At the DFT-PBEsol level, Ag4BrCl3 (space group Pm-3m, No. 221) (remark: doubtful: it includes the strain energy of another functional's geometry) shows a mixing energy relative to AgBr and AgCl in the Fm-3m structure of 4.582 meV atom⁻¹.